Calculated properties

tetragonal polymorph of ZrO₂ (P42/nmc) with 3.12% of its cation sites taken by Zn and 3.12% by W, zero stress, one Zr₃₀ZnWO₆₄ special quasirandom structure (SQS) / LDA (remark: the same calculation in r2SCAN+rVV10 missed its lab check) / direction-averaged clamped-strain static permittivity 43.2 / minimum principal value of the static relative permittivity tensor at fixed strain 22.0 / intermediate principal value of the clamped static dielectric tensor 53.0 / largest eigenvalue of the static dielectric tensor at fixed strain 54.6
monoclinic P21/c ZrO₂ doped with 12.5% Ti on the cation sites, epitaxial constraint: polar phase (111), biaxial strain +2%, orientation of lowest energy for this phase, 1 SQS, Zr₂₈Ti₄O₆₄ / LDA (remark: not checked against measurements) / direction-averaged clamped-strain static permittivity 23.6 / clamped static out-of-plane κ for a long axis about 55° and a 2-fold axis about 55° to the film normal, the normal lying in the obtuse angle 24.7 / mean optical dielectric constant 5.75 / minimum principal value of the static relative permittivity tensor at fixed strain 18.8 / intermediate principal value of the clamped static dielectric tensor 25.9 / largest eigenvalue of the static dielectric tensor at fixed strain 26.1
tetragonal polymorph of HfO₂ (P42/nmc) with 6.25% of its cation sites taken by Lu and 6.25% by Nb, zero stress, one Hf₂₈Lu₂Nb₂O₆₄ special quasirandom structure (SQS) / HSE06 (remark: the same calculation in r2SCAN+rVV10 missed its lab check; the tetragonal cell is distorted, and is tetragonal only on average; the cell is held, and may deform if free; functionals disagree widely) / direction-averaged clamped-strain static permittivity 42.1 / minimum principal value of the static relative permittivity tensor at fixed strain 20.9 / intermediate principal value of the clamped static dielectric tensor 45.1 / largest eigenvalue of the static dielectric tensor at fixed strain 60.3
vacancy-compensated Gd-doped ZrO₂ (monoclinic, P21/c) with 6.25% Gd on cation sites and 1.56% vacancies on O sites, zero stress, one Zr₃₀Gd₂O₆₃ special quasirandom structure (SQS) / r2SCAN+rVV10 / direction-averaged clamped-strain static permittivity 19.5 / minimum principal value of the static relative permittivity tensor at fixed strain 16.4 / intermediate principal value of the clamped static dielectric tensor 20.2 / largest eigenvalue of the static dielectric tensor at fixed strain 21.8
Hf₀.₅Zr₀.₅O₂ (Pca2₁) doped with Ce at 6.25% of the cation sublattice, (001) film, equibiaxial strain +2%, one SQS realization, cell contents Hf₁₅Zr₁₅Ce₂O₆₄ / r2SCAN+rVV10 (remark: not checked against measurements) / direction-averaged clamped-strain static permittivity 26.6 / static relative permittivity εr along the film normal at constant strain 27.5 / mean optical dielectric constant 5.03 / static k value along the long a-axis at fixed strain 22.2 / low-frequency dielectric constant along [010], clamped cell 30.0 / κ along the polar axis c (static, fixed strain) 27.5
vacancy-compensated In-doped HfO₂ (monoclinic, P21/c) with 6.25% In on cation sites and 1.56% vacancies on O sites, epitaxial constraint: polar phase (001), biaxial strain 0%, orientation of lowest energy for this phase, 1 SQS, Hf₃₀In₂O₆₃ / r2SCAN+rVV10 (remark: not checked against measurements) / direction-averaged clamped-strain static permittivity 17.0 / static κ normal to the film at fixed strain, long axis out-of-plane, 2-fold axis in-plane 14.5 / mean optical dielectric constant 4.56 / minimum principal value of the static relative permittivity tensor at fixed strain 14.1 / intermediate principal value of the clamped static dielectric tensor 18.3 / largest eigenvalue of the static dielectric tensor at fixed strain 18.6
vacancy-compensated Lu-doped ZrO₂ (monoclinic, P21/c) with 6.25% Lu on cation sites and 1.56% vacancies on O sites, epitaxial constraint: polar phase (001), biaxial strain 0%, orientation of lowest energy for this phase, 1 SQS, Zr₃₀Lu₂O₆₃ / r²SCAN (remark: not checked against measurements) / direction-averaged clamped-strain static permittivity 19.8 / static κ normal to the film at fixed strain, long axis out-of-plane, 2-fold axis in-plane 16.7 / mean optical dielectric constant 4.80 / minimum principal value of the static relative permittivity tensor at fixed strain 16.4 / intermediate principal value of the clamped static dielectric tensor 21.3 / largest eigenvalue of the static dielectric tensor at fixed strain 21.6
monoclinic (P21/c) HfO2 with Ba on 6.25% of the cation sites and compensating vacancies on 3.12% of the O sites, stress-free, one quasi-random Hf30Ba2O62 cell / r²SCAN / direction-averaged clamped-strain static permittivity 19.1 / minimum principal value of the static relative permittivity tensor at fixed strain 15.8 / intermediate principal value of the clamped static dielectric tensor 19.1 / largest eigenvalue of the static dielectric tensor at fixed strain 22.4
polar orthorhombic (Pca21) ZrO2 with Be on 3.12% of the cation sites and compensating vacancies on 1.56% of the O sites, (001) film at +2% biaxial strain, one quasi-random Zr31BeO63 cell / LDA (remark: not checked against measurements) / direction-averaged clamped-strain static permittivity 27.6 / static relative permittivity εr along the film normal at constant strain 29.8 / mean optical dielectric constant 5.39 / static k value along the long a-axis at fixed strain 23.0 / low-frequency dielectric constant along [010], clamped cell 30.1 / κ along the polar axis c (static, fixed strain) 29.8
rutile-phase TiO₂, (001)-oriented film with 50% of the coherent strain on IrO₂, P42/mnm symmetry, axes of the ideal rutile cell, a ≤ b, monodomain at 0 K and fixed strain / r2SCAN+rVV10 with PBEsol's Born charges and ε∞ (remark: this method missed its lab check; functionals disagree over twofold along one direction; undoped rutile TiO2 comes out much too soft) / Tr(ε_static)/3 228 / total (electronic + ionic) out-of-plane dielectric constant 305 / a-axis static dielectric constant 189 / εb(0) 189 / static permittivity εc 305
monoclinic P21/c HfO₂ doped with 3.12% C on the cation sites, zero stress, one Hf₃₁CO₆₄ special quasirandom structure (SQS) / LDA / direction-averaged clamped-strain static permittivity 16.7 / minimum principal value of the static relative permittivity tensor at fixed strain 14.3 / intermediate principal value of the clamped static dielectric tensor 17.4 / largest eigenvalue of the static dielectric tensor at fixed strain 18.5
tetragonal (P42/nmc) HfO2, clamped to the polar phase's (011) plane at -1% biaxial strain, in its own lowest orientation / r²SCAN (remark: the same calculation in r2SCAN+rVV10 missed its lab check; the tetragonal cell is distorted, and is tetragonal only on average) / direction-averaged clamped-strain static permittivity 25.6 / static permittivity normal to the film at fixed strain, with its fourfold axis in the film's plane 25.6 / minimum principal value of the static relative permittivity tensor at fixed strain 18.1 / intermediate principal value of the clamped static dielectric tensor 25.6 / largest eigenvalue of the static dielectric tensor at fixed strain 33.0
tetragonal (P42/nmc) Hf0.5Zr0.5O2 with Ce on 12.5% of the cation sites, clamped to the polar phase's (111) plane at -2% biaxial strain, in its own lowest orientation, one quasi-random Hf14Zr14Ce4O64 cell / r2SCAN+rVV10 (remark: this method missed its lab check; the tetragonal cell is distorted, and is tetragonal only on average) / direction-averaged clamped-strain static permittivity 41.5 / out-of-plane static permittivity at fixed strain, fourfold axis about 55° from the film normal 52.0 / minimum principal value of the static relative permittivity tensor at fixed strain 20.1 / intermediate principal value of the clamped static dielectric tensor 37.2 / largest eigenvalue of the static dielectric tensor at fixed strain 67.2
tetragonal polymorph of Hf₀.₅Zr₀.₅O₂ (P42/nmc) with 3.12% of its cation sites taken by Ga and 3.12% by Ta, zero stress, one Hf₁₅Zr₁₅GaTaO₆₄ special quasirandom structure (SQS) / PBEsol (remark: the same calculation in r2SCAN+rVV10 missed its lab check) / direction-averaged clamped-strain static permittivity 62.7 / minimum principal value of the static relative permittivity tensor at fixed strain 19.1 / intermediate principal value of the clamped static dielectric tensor 70.2 / largest eigenvalue of the static dielectric tensor at fixed strain 98.6
monoclinic P21/c Hf₀.₅Zr₀.₅O₂ doped with 6.25% Si on the cation sites, epitaxial constraint: polar phase (001), biaxial strain +2%, orientation of lowest energy for this phase, 1 SQS, Hf₁₅Zr₁₅Si₂O₆₄ / PBEsol (remark: not checked against measurements) / direction-averaged clamped-strain static permittivity 18.9 / clamped out-of-plane static permittivity, with the long and twofold axes both in the film plane 21.0 / mean optical dielectric constant 5.01 / minimum principal value of the static relative permittivity tensor at fixed strain 16.4 / intermediate principal value of the clamped static dielectric tensor 19.1 / largest eigenvalue of the static dielectric tensor at fixed strain 21.1
anatase-type TiO₂ with Hf occupying 5 of the Ti sites in 8 formula units, single SQS, zero stress, space group P2, ideal anatase axes with a ≤ b, single domain at 0 K and constant strain / LDA (remark: the same calculation in r2SCAN+rVV10 missed its lab check) / Tr(ε_static)/3 20.2 / a-axis static dielectric constant 22.1 / εb(0) 22.1 / static permittivity εc 16.3
Al-doped, O-deficient tetragonal ZrO₂ (P42/nmc) with Al on 18.8% of cation sites and compensating vacancies on 4.69% of O sites, zero stress, one Zr₂₆Al₆O₆₁ special quasirandom structure (SQS) / r²SCAN (remark: the same calculation in r2SCAN+rVV10 missed its lab check; the tetragonal cell is distorted, and is tetragonal only on average) / direction-averaged clamped-strain static permittivity 25.7 / minimum principal value of the static relative permittivity tensor at fixed strain 20.6 / intermediate principal value of the clamped static dielectric tensor 27.2 / largest eigenvalue of the static dielectric tensor at fixed strain 29.3
ZrO₂ (Pca2₁) doped with Ge at 6.25% of the cation sublattice, (001) film, equibiaxial strain -3%, one SQS realization, cell contents Zr₃₀Ge₂O₆₄ / r2SCAN+rVV10 (remark: not checked against measurements) / direction-averaged clamped-strain static permittivity 23.8 / static relative permittivity εr along the film normal at constant strain 28.9 / mean optical dielectric constant 5.03 / static k value along the long a-axis at fixed strain 18.9 / low-frequency dielectric constant along [010], clamped cell 23.5 / κ along the polar axis c (static, fixed strain) 28.9
HfO₂ (Pca2₁) doped with Ti at 9.38% of the cation sublattice, zero stress, one Hf₂₉Ti₃O₆₄ special quasirandom structure (SQS) / LDA / direction-averaged clamped-strain static permittivity 24.0 / static k value along the long a-axis at fixed strain 21.5 / low-frequency dielectric constant along [010], clamped cell 26.4 / κ along the polar axis c (static, fixed strain) 24.1
vacancy-compensated Fe-doped ZrO₂ (monoclinic, P21/c) with 12.5% Fe on cation sites and 3.12% vacancies on O sites, zero stress, one Zr₂₈Fe₄O₆₂ special quasirandom structure (SQS) / HSE06 / direction-averaged clamped-strain static permittivity 20.4 / minimum principal value of the static relative permittivity tensor at fixed strain 17.4 / intermediate principal value of the clamped static dielectric tensor 21.2 / largest eigenvalue of the static dielectric tensor at fixed strain 22.5
Ba-doped, O-deficient tetragonal ZrO₂ (P42/nmc) with Ba on 9.38% of cation sites and compensating vacancies on 4.69% of O sites, zero stress, one Zr₂₉Ba₃O₆₁ special quasirandom structure (SQS) / r2SCAN+rVV10 (remark: this method missed its lab check; the tetragonal cell is distorted, and is tetragonal only on average) / direction-averaged clamped-strain static permittivity 30.1 / minimum principal value of the static relative permittivity tensor at fixed strain 25.8 / intermediate principal value of the clamped static dielectric tensor 30.1 / largest eigenvalue of the static dielectric tensor at fixed strain 34.4
a (001) superlattice of rutile TiO2 and SiO2, 3 and 3 cation planes in turn, stress-free, space group Amm2, the ideal rutile cell's axes a ≤ b, single domain at 0 K and fixed strain / r2SCAN+rVV10 with PBEsol's Born charges and ε∞ (remark: this method missed its lab check; the cell is polar, so this may be a frozen ferroelectric's response; undoped rutile TiO2 comes out much too soft) / Tr(ε_static)/3 34.3 / out-of-plane εs 21.9 / a-axis static dielectric constant 40.5 / εb(0) 40.5 / static permittivity εc 21.9
rutile-type TiO₂–HfO₂ superlattice with (110) interfaces, 1 and 1 cation planes in turn, stress-free, space group Pm, the ideal rutile cell's axes a ≤ b, single domain at 0 K and fixed strain / PBEsol (remark: the same calculation in r2SCAN+rVV10 missed its lab check; the cell is polar, so this may be a frozen ferroelectric's response; undoped rutile TiO2 comes out much too soft) / Tr(ε_static)/3 69.0 / out-of-plane εs 45.7 / a-axis static dielectric constant 36.5 / εb(0) 36.5 / static permittivity εc 134
Pca2₁ HfO₂ with 12.5% Sc on cation sites, compensated by vacancies on 3.12% of O sites, (111) film, equibiaxial strain -2%, one SQS realization, cell contents Hf₂₈Sc₄O₆₂ / r²SCAN (remark: not checked against measurements) / direction-averaged clamped-strain static permittivity 21.7 / static relative permittivity εr along the film normal at constant strain 22.8 / mean optical dielectric constant 4.65 / static k value along the long a-axis at fixed strain 18.9 / low-frequency dielectric constant along [010], clamped cell 21.5 / κ along the polar axis c (static, fixed strain) 24.8